Simulation summary

According to r2SCAN+rVV10, Bi24HfSb7Se48 (Cm) has a bulk elastic modulus of 30 GPa.
According to r2SCAN meta-GGA, orthorhombic YCoNi (Imma) has a mass density of 7.46 g/cm3, a formation energy ΔE_cp relative to the most competing phases of 60 meV atom⁻¹, a crystal binding energy relative to isolated atoms of 4.71 eV atom⁻¹ and an electronic density of states at the Fermi level N(E_F) of 0.71 per eV per atom.